Calculated properties

At the B3LYP-D4/C-PCM with 12 explicit outer waters level, [Zn(NO3)2(H2O)4]⁰(aq) (octahedral, singlet, ligand bound by 2 O; ligand, in any protonation state: nitrate) shows a mean Zn–O_ligand bond distance of 2.223 Å, an average zinc–water bond length of 2.095 Å, a count of donated hydrogen bonds to outer-sphere water of 6 and a hydrogen-bond number NHB (donor: outer waters, acceptor: solute) of 8.

At the B3LYP-D4/C-PCM with 12 explicit outer waters level, aqueous [Zn(H3SiO4)(H2O)5]⁺ (octahedral, singlet, ligand bound by 1 O, protonated at O ×3; ligand, in any protonation state: silicate) shows a mean Zn–O_ligand bond distance of 2.019 Å, an average zinc–water bond length of 2.175 Å, a count of donated hydrogen bonds to outer-sphere water of 9 and a hydrogen-bond number NHB (donor: outer waters, acceptor: solute) of 7.